Bi2RuFeO6 (R3) | DFT-PBEsol | magnetization M 0.39 μB per atom
CuMn2InTe4 (I-42m) | rSCAN | magnetization M 0.00 μB per atom
Co2FeIn (Fm-3m), on the lattice of Co2FeAl | LAK | magnetization M 1.32 μB per atom
SmLaRh2Ni2 (Imm2) | PBE+U | magnetization M 0.98 μB per atom
MnPO3 (C2/m) | hybrid DFT (HSE06) | magnetization M 0.00 μB per atom
VSe2 (vanadium diselenide), two-dimensional crystal, -1% uniaxial strain along a shortest lattice vector | DFT-PBEsol (remark: not the ground state; doubtful) | magnetization M 0.07 μB per atom
LuCo4B (P6/mmm) | DFT-PBE | magnetization M 0.64 μB per atom [experiment: saturation moment per atom = 0.357 μB]
NaCl-type SmO, at 6 GPa | LAK | magnetization M 2.96 μB per atom